First-principles data

- tetragonal AlCr2Ru3 (P4/mmm, tetragonal): BEEF-vdW (remark: doubtful: it includes the strain energy of another functional's geometry) formation energy -0.15 eV per atom
- PtPdSe3S (P-1), P-1 order with 42% unlike pairs: rev-vdW-DF2 (remark: doubtful: it relaxed to a cell whose proportions differ from the given one's by over 8%) calculated band-gap energy 0.00 eV
- Pt2Fe5Pd (Imm2): SevenNet-0 (machine-learned potential) lowest q = 0 optical phonon frequency ν_opt (minus sign if imaginary) 56.02 cm⁻¹
- hexagonal Ge6HfPt6 (P6/mmm, hexagonal): r2SCAN crystallographic density Dx 13.62 g/cm3, avg. NN distance rNN 2.570 Å, cell length a 5.625 Å, c-axis length 7.939 Å, mean distance d_avg of the 10 nearest atoms from the Pt site 2.731 Å
- hexagonal BaBiLi (P63/mmc, hexagonal), +3.6% [0001]/[1-100] shear strain: r2SCAN calculated min. direct gap 1.037 eV
- orthorhombic C4H6N2S2Ge (Pmmn, orthorhombic): r2SCAN (remark: doubtful: it includes the strain energy of another functional's geometry) formation energy -0.07 eV per atom
- orthorhombic MgTe2Zn (Pmn21, orthorhombic), +2% axial strain in the [100] direction: PBEsol energy difference ΔE with respect to the unstrained lattice 1.586 meV per atom, uniaxial tensile stress (negative in compression) 0.918 GPa
- trigonal AsCd6Cs3P5Rb3 (P31m, trigonal), -2.25% axial strain in the [1-100] direction: PBEsol cell volume per atom 30.5 A^3/atom